At the binary-encounter-Bethe (BEB) theory on Hartree-Fock orbitals with an ωB97M-V threshold level, gaseous MnH(CO)4 (name: tetracarbonylhydridomanganese) (remark: not checked against measurements; Hartree-Fock's electronic state may differ from DFT's) shows a total electron-impact ionization cross section at 10 eV of 0.356 Å², a total electron-impact ionization cross section at 12 eV of 0.879 Å², a total electron-impact ionization cross section at 15 eV of 1.72 Å², a total electron-impact ionization cross section at 20 eV of 3.49 Å², a total electron-impact ionization cross section at 30 eV of 7.77 Å² and a total electron-impact ionization cross section at 50 eV of 12.1 Å².
According to hybrid DFT (HSE06), carbon on the silicon site in α-quartz SiO₂ in P3₂21 (charge -1, spin 1/2, about C1 symmetry, nucleus: Si with 4 O at 1.61 to 1.63 Å, 2.65 Å from the atom with the most spin) (remark: this charge is never the stable one; the isotropic part lacks core polarization) has an isotropic hyperfine constant a(²⁹Si) of -19.9 MHz and a ²⁹Si dipolar hyperfine coupling T (A∥ = a_iso + 2T) of -2.14 MHz.
At the HISS level, O vacancy near the amorphous SiO₂/amorphous InGaZnO₄ interface (model 2) (1.3 Å into the amorphous InGaZnO4 from interface 2, total charge +1, reaction: H in the O vacancy → the vacancy + H on a nearby anion) (remark: one path at one site in one model; the products have a lower arrangement; not checked against measurements) shows a reverse energy barrier of 0.54 eV and a reaction energy of 0.61 eV.
According to r²SCAN-D4//ωB97X-D3(BJ), gaseous SiF4 (name: silicon tetrafluoride) has an IE_ad of 14.72 eV.
At the r²SCAN+rVV10 level, the etch step *GaBr + *O + HBr(g) → *GaBr-Br + *O-H (HBr splitting its H-Br bond; once the site has reacted with 1 HBr) on unpassivated surface of amorphous InGaZnO₄ (at a site with one Ga that starts bonded to O at 1.83, O at 1.86, O at 1.87 and Br at 2.28 Å, 1.16 nm² cell) (remark: one patch of a glass that a learned potential made) shows a position of the slab's highest filled level prior to reaction, with the vacuum level set to zero of -7.39 eV and a slab LUMO energy vs. vacuum before the reaction step of -5.57 eV.
At the TASK on r²SCAN+rVV10 geometries level, (001)-oriented polar orthorhombic Hf₀.₅Zr₀.₅O₂ (space group Pca2_1) between short-circuited titanium-terminated TiN(111) electrodes (8 cation planes thick, ordered alloy, at -2% biaxial strain, rock-salt TiN strained to fit the film, abrupt single-domain model, polarization counted from cubic fluorite) (remark: the same calculation in r2SCAN+rVV10 missed its lab check; includes any change in the interface's bonding) shows a change in electron Schottky barrier height on polarization reversal (P away from minus toward the electrode) of 0.55 eV.
At the r²SCAN+rVV10 level, Hf(OiPr)4 adsorbed on bare Mo(110) (undissociated, 0.65 molecules/nm²) (remark: this method missed its lab check; counts from the monomer, though the vapour can be largely dimers) shows an adsorption energy (negative if bound) of -3.70 eV.
At the r²SCAN+rVV10 level, the reaction SiHCl3(g) → SiHCl2* + Cl* (dissociative adsorption) at the two atoms of one dimer (bare Ge and bare Ge) on otherwise H-covered Si(001)-2×1 (2.36 nm² cell) shows a new Si-Ge bond length in the product of 2.37 Å and a new Cl-Ge bond length in the product of 2.19 Å.
At the optB88-vdW//r²SCAN+rVV10 level, the reaction RuO4 → RuO3* + O* at a full inhibitor layer of 3-hexyne (bound by hexyne → C6H9* + ½ H2; 3.2 per nm²) on clean Ru(0001) surface (1.57 nm² supercell) (remark: not checked against measurements) shows a ΔE_rxn (separated reactants → adsorbed products) of -3.31 eV.
At the RPBE//r²SCAN+rVV10 level, the reaction O-ZnEt* + O3 → O-Zn(CH2CH2-OOOH)* (oxidant's insertion; following O-H* + ZnEt2 → O-ZnEt* + C2H6; the grafted Zn is bonded to one O and one OH of the surface) on hydroxylated wurtzite ZnO(0001) with 5.6 bridging OH/nm² (1.08 nm² surface cell) (remark: not checked against measurements; the polar slab has an unscreened field) shows a reaction energy ΔE, separated reactants → product of -1.38 eV and an E_rxn at the most stable site found (product vs. separated reactants) of -1.74 eV.
According to DFT (r2SCAN), Va_Si-mediated Sb_Si diffusion in 4H-SiC (path: the lowest for long-range travel, charge -2) (remark: a rival form or path lies close; the supercell may bias an open shell's anisotropy; not checked against measurements) has a ∂Em/∂ε_biax in the (001) plane, tensile strain positive of 67 meV/%, a lowest (signed) strain coefficient of the migration energy among orientations, under uniaxial tension along [100] of -51 meV/% and a highest change in migration barrier per unit tensile strain over all orientations, uniaxial stress along [100] of 182 meV/%.
At the scalar-relativistic LDA level, a free pair of neutral osmium atoms (vs. Ecm, classical scattering on the repulsive part of V(r), lowest state found) (remark: not checked against measurements) shows a momentum-transfer cross section at 100 eV of 5.06 Å², a momentum-transfer cross section at 300 eV of 3.55 Å², a momentum-transfer cross section at 1000 eV of 2.18 Å² and a momentum-transfer cross section at 3000 eV of 1.29 Å².
According to DFT (PBEsol), wurtzite Al0.67Sc0.33N with Hf on 2.08% of the cation sites and C on 2.08% of the anion sites (stress-free, one quasi-random Al31Sc16HfCN47 cell) (remark: the same calculation in r2SCAN+rVV10 missed its lab check) has an ion-clamped dielectric constant perpendicular to c of 5.56 and an ε∞,∥ of 5.93.
At the DFT (r2SCAN) level, interstitial O in amorphous Ga-Zn oxide (Ga:Zn = 5:1) (at a site where it rests at charge 0 as a peroxide ion, with O bonded to Zn at 2.05 Å, Ga at 2.11 Å, Ga at 2.34 Å, and O bonded to Ga at 1.83 Å, Fermi level at the conduction band minimum, against ½O2) (remark: a learned potential made the glass; not checked against measurements, and a related check on crystals missed; a single hole may be bound too weakly; one site in one model) shows an E_form, charge state -1 of -0.40 eV.
According to r²SCAN+rVV10, a surface N atom (bonded to 2 Si, and to Si of the adsorbate; 1.0 Å below the adsorbate-free surface's top heavy atom) beside the adsorbed product of the step N-H* + SiMe3(NMe2) → N-SiMe3* + HNMe2 on a-Si₃N₄ with 4.3 NH₂/nm² and 4.3 NH/nm² (θ = 0.86 nm⁻²) (remark: one small patch, and a learned potential made the glass; the surface is metastable, as it has a lower form; the product may have lower forms) has a smallest bonded N–Si distance of 1.74 Å, a max. N-Si bond distance of 1.76 Å and a distance from surface N to the bonded Si atom of the adsorbate of 1.72 Å.
According to HSE06-D3//r²SCAN+rVV10, acetic acid adsorbed on Si(100)-(2×1), with one F on each dimer atom (coverage 0.85 per nm², reacted: 1 of its O on 1 Si, 1 of its C on 1 Si, inserted into a surface bond, and in the surface 1 Si-Si bond opened) (remark: not checked against measurements; other products may be lower) has an adsorption energy of the reacted state relative to the gas-phase molecule (negative if exothermic) of -1.29 eV.
According to RPBE on rescaled r²SCAN geometries, an isolated 1.17 nm thick (001) slab of TaAs in I4₁md (8 atomic layers thick, inequivalent surfaces, Ta termination on top, in-plane current along the less conductive <100> direction at 300 K) (remark: not checked against measurements; a lower magnetic state may have been missed) has a width-normalized ballistic conductance of 4.04 G₀/nm, a specific ballistic conductance Gb/A of 0.264 ×10¹⁵ S/m², a (G_bal/A)/(G_bal/A)_bulk of 6.53, a σ/σ_bulk (same constant τ) of 4.31 and a majority-spin fraction of the ballistic conductance of 54 %.
According to DFT (PBEsol), a single Co adatom on clean tetragonal W₂N(001) (β-Mo₂N structure) (with any surface reaction taken into account) (remark: the same calculation in r2SCAN+rVV10 missed its lab check; it reacts with the surface, and a lower structure may well be missing; the surface is metastable, as it has a lower form) has a single-atom adsorption strength relative to the gas-phase atom (higher = more strongly bound) of 5.99 eV.
At the unimolecular rate theory on PBE0-D3(BJ) level, gaseous Zn(C2H5)I (10 Pa in 100 Pa N₂) (remark: the same calculation in ωB97M-V missed its lab check on main-group rates) shows a log10(total rate constant/s⁻¹) for single-step unimolecular thermal decomposition at 100 °C of -16.1, a log10(total rate constant/s⁻¹) for single-step unimolecular thermal decomposition at 200 °C of -9.9, a log10(total rate constant/s⁻¹) for single-step unimolecular thermal decomposition at 300 °C of -5.8, a log10(total rate constant/s⁻¹) for single-step unimolecular thermal decomposition at 400 °C of -2.8 and a T_dec (total one-step unimolecular decomposition rate = 0.01 s⁻¹) of 435 °C.
According to PBE0-D3(BJ)//ωB97X-D3(BJ), the reaction AlH₂(CF₃)(g) + e⁻ → AlH₂⁻(g) + CF₃(g) (remark: not checked against measurements) has a thermochemical onset at 0 K of 2.16 eV.
At the optB88-vdW//rev-vdW-DF2 level, the reaction MoF5* + Si* → MoF4* + SiF* on Si-terminated Mo3Si(110) (remark: this method puts whole depositions too far uphill; a bond is so stretched that an adsorbate may be little more than its pieces) shows a reaction energy E_rxn, non-interacting separate adsorbates of -0.69 eV.
At the a collision-limit estimate on PBE0-D3(BJ) level, the gas-phase reaction [Zr(OMe)4]2 → 2 Zr(OMe)4 (remark: not checked against measurements) shows a log10 k∞ (s⁻¹), upper bound, 200 °C of 4.2, a log10 k∞ (s⁻¹), upper bound, 300 °C of 6.5 and a log10 k∞ (s⁻¹), upper bound, 400 °C of 8.1.
At the RPBE//rev-vdW-DF2 level, an overlayer of H atoms on HfSi(210) (Si termination, b < c < a) (surface cell area 1.07 nm²) (remark: not checked against measurements; lies above a mixture of thinner and denser layers in rev-vdW-DF2) shows an average formation energy per adsorbate at a coverage of 9.4 nm⁻², relative to gas-phase H₂ of -0.01 eV.
According to optB88-vdW//r²SCAN+rVV10, the reaction O-[C5H13O2Si]* + Hf(NMe2)4 → O-Hf(NMe2)3* + [C5H13O2Si]NMe2* (Hf(NMe2)4 = tetrakis(dimethylamido)hafnium) at a full inhibitor layer of trimethoxy(propyl)silane (bound by Si(nPr)(OMe)3 + H* → SiC5H13O2* + CH4O; 2.5 per nm²), less one molecule per cell, on amorphous HfO2 with 6.7 OH per nm² (1.19 nm² cell) (remark: not checked against measurements; one patch of a glass that a learned potential made; other bonds change too) has a ΔE_rxn (separated reactants → adsorbed products) of -0.56 eV.
According to ωB97M-V/C-PCM//B3LYP-D4, the aq. reaction producing CH₃CH₂OH + SiF(OH)₃ from Si(OH)₃(OCH₂CH₃) + HF (1 M in pure H2O, no dissociation, no explicit solvent waters) (remark: checked against only a few measurements) has a ΔrG(25 °C) of -41.3 kJ mol⁻¹.
At the a collision-limit estimate on ωB97M-V//PBE0-D3(BJ) level, the gas-phase reaction [Hf(NCO)4]2 → 2 Hf(NCO)4 (remark: not checked against measurements) shows a log10 k∞ (s⁻¹), upper bound, 200 °C of 7.3, a log10 k∞ (s⁻¹), upper bound, 300 °C of 9.2 and a log10 k∞ (s⁻¹), upper bound, 400 °C of 10.6.
At the RPBE level, F at the Σ3 (111)[1-10] symmetric tilt grain boundary in fcc Cu (one solute atom per 0.66 nm²) (remark: the same calculation in r2SCAN missed its lab check) shows a min E_seg vs. substitutional solute in bulk Cu (E_seg < 0: segregation favored) of 0.00 eV.
According to DFT (PBEsol), wurtzite-structure GaN containing 12.5 at.% calcium and 12.5 at.% silicon relative to total cations (stress-free, one Ga₃₆Ca₆Si₆N₄₈ SQS, most favourable unconstrained ferroelectric reversal path identified in a cell of 48 f.u.) (remark: not checked against measurements) has an energy barrier for polarization reversal of 83.8 meV per formula unit.
According to CCSD(T)//ωB97X-D3(BJ), gaseous GaCl2(OMe) (name: dichloro(methoxo)gallium) (remark: not checked against measurements) has an IE_v of 10.98 eV, an IE_ad of 10.23 eV, a vertical first electron affinity of 0.16 eV, an adiabatic electron affinity EA_ad of 1.47 eV and an anion vertical electron detachment energy (VEDE) of 3.09 eV.
According to RPBE//rev-vdW-DF2, the reaction MoH2Cp2* + H* → MoH2(Cp)* + CpH* on Mo/N-terminated β-Mo2N(001) (remark: this method puts whole depositions too far uphill) has a reaction energy E_rxn, non-interacting separate adsorbates of -0.76 eV.
At the r²SCAN + defect scattering theory level, In on Co's site in CoSi2 in Fm-3m (remark: not checked against measurements) shows a residual resistivity per atomic percent in the dilute limit of 4.94 μΩ cm per at.%.
At the ωB97M-V/SMD//B3LYP-D4 with no outer waters level, aqueous [MoO2(C6H5O2)2] (distorted octahedral, singlet, ligand bound by 2 phenolic O and 2 phenolic OH, protonated at coordinated phenolic O ×2; ligand, in any protonation state: catecholate) shows a Wiberg bond order from Mo to the ligand's phenolic O of 0.67, a Wiberg bond order from Mo to the ligand's phenolic OH of 0.16 and a Wiberg bond index between molybdenum and the oxo oxygen of 1.74.